First-principles data

At the ωB97X-D3(BJ) level, gaseous Zr(MeCp)Me (name: methyl(methylcyclopentadienyl)zirconium) shows a distance from the Zr centre to the nearest ligand C atom of 2.275 Å, a longest Zr–C distance from the central atom to a ligand of 2.560 Å and a C-Zr-MeCp angle of 170 degrees.

According to ωB97X-D3(BJ), gaseous ZrCp(NH2)⁺ (doublet, cation of: amido(cyclopentadienyl)zirconium) has a distance from the Zr centre to the nearest ligand C atom of 2.367 Å, a longest Zr–C distance from the central atom to a ligand of 2.533 Å, a d(Zr–N) of 2.019 Å and a Cp–Zr–N bond angle of 154 deg.

At the ωB97X-D3(BJ) level, gaseous ZrCpBr3⁻ (doublet, anion of: tribromo(cyclopentadienyl)zirconium) shows a distance from the Zr centre to the nearest ligand C atom of 2.379 Å, a longest Zr–C distance from the central atom to a ligand of 2.536 Å, a distance from the Zr centre to the nearest ligand Br atom of 2.594 Å, a longest Zr–Br distance from the central atom to a ligand of 2.620 Å, a minimum bond angle θ(Br–Zr–Br) of 98 deg and a θ_max(Br–Zr–Br) of 104 deg.

According to PBE0-D3(BJ), gaseous Zr(MeCp)F3 has a minimum Zr-C distance from the central atom to a ligand of 2.501 Å, a r_max(Zr–C), central atom to ligand of 2.543 Å, a coordination bond length Zr-F, central atom to ligand of 1.912 Å, a central Zr atomic charge from intrinsic atomic orbitals of 1.80 e and a q_Bader(Zr), central atom of 2.60 e.